{"compound": "a-InZnO (In:Zn = 1:1)", "system": "O atom (neighbours Zn at 1.95 Å (which has 4 O), Zn at 1.97 Å (5 O), Zn at 2.16 Å (5 O), In at 2.17 Å (6 O)), defect-free, quenched sample 3, 1 eV broadening, energy scale calibrated to ZnO's measured peak", "method": "r2SCAN with half a core hole", "remark": "such values missed their lab check; a learned potential made the glass", "oxygen K-edge photoabsorption onset (defined by σ reaching 0.25 Mb) [eV]": 531.16, "O K-edge XAS centroid (528–548 eV) [eV]": 538.71, "location of the 1st of 3 maxima in the O K-edge absorption cross-section [eV]": 534.5, "hν at the 2nd of 3 O K-edge absorption maxima [eV]": 537.9, "O K-edge XANES peak position (peak 3 of 3) [eV]": 541.1}